DFT results

- LuYAg6 in R-3m: PBEsol near-Fermi-level density of states (DOS, window half-width ≈ 0.2 eV) 0.556 states/eV per atom
- TiO2 in P6422, -1% biaxial strain in the (0001) plane: GFN1-xTB (tight binding) conduction-band effective mass 2.11 m_e [experiment: unstrained TiO2 (anatase, I41/amd): electron mass = 1 m_e (approximate)]
- Na3RbF4 in Pm-3m: LDA (remark: doubtful: it includes the strain energy of another functional's geometry) total energy with respect to the Cmmm-ordered phase 73.26 meV atom⁻¹
- MgZn2O3 in I-4m2, (001) biaxial strain, ε = +1.2%: SevenNet-l3i5 (machine-learned potential) (remark: without LO-TO splitting) top zone-centre optical mode 554 cm⁻¹
- ordered AlSeCl0.5Br0.5 in Pmm2, (001) biaxial strain, ε = -2.4%: PBE+D3(BJ) cell volume per atom 22 A^3/atom
- D019 Ti3Ga: LAK (remark: doubtful: it includes the strain energy of another functional's geometry) formation energy from the elements -0.3 eV per atom
- TaVN2 in Amm2, (001) biaxial strain, ε = +1.6%: PET-OMat-S (machine-learned potential) strain energy Es 11.33 meV atom⁻¹, average in-plane stress (σxx + σyy)/2 (tensile > 0) 11.23 GPa
- ordered GeS0.25Se0.75 in Pm, (001) biaxial strain, ε = +2%: LDA conduction-band effective mass 0.25 m_e